We ran B3LYP on B1 KF (P = 12 GPa) and found that its computed bandgap is 9.76 eV. Experimentally, KF (NaCl structure, Fm-3m) at ambient pressure has a band gap of 11.0 eV (approximate value).

When α-FePO<sub>4</sub> is calculated with DFT-r2SCAN (remark: not the ground state), the computed bandgap is 2.12 eV.

When GeC (No. 166) is calculated with PBE0@PBE, the computed bandgap is 1.68 eV.

When Ta<sub>4</sub>GeC<sub>3</sub> (No. 215) is calculated with PBE+SOC, the computed bandgap is 0.00 eV.

We ran DFT-PBE on ordered In<sub>0.25</sub>Ga<sub>0.75</sub>As (No. 8) (+1.6% (100) biaxial strain, out-of-plane dimension fixed) and found that its computed bandgap is 0.00 eV. Measurements on In0.25Ga0.75As (alloy, F-43m) find a band gap of 1.18 eV (film, strained on GaAs, optical measurement).

When ordered WS<sub>1.75</sub>Se<sub>0.25</sub> (No. 156) (uniaxially strained by -3% along [11-20], zero transverse strain) is calculated with optB88-vdW, the computed bandgap is 0.84 eV.

When SrBaZr<sub>2</sub>O<sub>6</sub> (No. 123) is calculated with HSE06@PBE, the computed bandgap is 5.11 eV.

We ran DFT-r2SCAN on CdSnSiGeO<sub>7</sub> (No. 1) (+2.4% [010] uniaxial strain) and found that its computed bandgap is 2.96 eV.

We ran HSEsol on cubic perovskite RbMnF<sub>3</sub> (same cell size and shape as KMnF<sub>3</sub>) and found that its computed bandgap is 5.33 eV.

When GaB2N2P (P3m1) is calculated with GW (G0W0@PBE), the computed bandgap is 1.86 eV.

We ran DFT-HSE06 on YCd<sub>4</sub>SbO<sub>4</sub> (No. 123) (P = 2.5 GPa) and found that its computed bandgap is 0.76 eV.

We ran DFT-PBE on MnFeCoPd (No. 38) (+3% (001) biaxial strain, out-of-plane dimension fixed) and found that its computed bandgap is 0.00 eV.

We ran GW (G0W0@PBE) on LaTaO4 (P-4m2) and found that its computed bandgap is 3.16 eV.

When rhombohedral Al<sub>4</sub>C<sub>3</sub> (+2.4% [1-100] uniaxial strain) is calculated with mBJ, the computed bandgap is 1.74 eV. Measurements on unstrained Al4C3 (R-3m) find a band gap of 2.0 eV (approximate value).

We ran RPBE on TaVCN (No. 157) (-1.5% [11-20] uniaxial strain) and found that its computed bandgap is 0.00 eV.

When Mg<sub>3</sub>Zn<sub>2</sub>CdSe<sub>6</sub> (No. 157) is calculated with r²SCAN+D4, the computed bandgap is 2.17 eV.

We ran DFT-r2SCAN on CsCdF₂I (Pmmm) and found that its computed bandgap is 2.65 eV.

We ran PBE0@PBE on K2GeWF12 (Cmmm) and found that its computed bandgap is 5.05 eV.

We ran HSE06@PBE on ordered Ga<sub>0.5</sub>Al<sub>0.5</sub>N (No. 156) and found that its computed bandgap is 4.20 eV.

When O3-NaScO<sub>2</sub> (+3% biaxial strain parallel to (0001)) is calculated with GLLB-SC, the computed bandgap is 7.34 eV.

When fcc Ir (P = 4 GPa) is calculated with DFT-r2SCAN, the computed bandgap is 0.00 eV. In the lab, Ir (fcc, Fm-3m) at ambient pressure shows a band gap of 0 eV (a metal, no gap).

We ran DFT-r2SCAN on W<sub>4</sub>MoCAs<sub>4</sub> (No. 156) and found that its computed bandgap is 0.00 eV.

When a freestanding sheet of PdPtSe<sub>2</sub>S<sub>2</sub> (+0.75% uniaxial strain along the shortest lattice vector) is calculated with HSE06@PBE, the computed bandgap is 2.09 eV.

We ran DFT-r2SCAN on CsCl-type MgPd (No. 221) and found that its computed bandgap is 0.00 eV.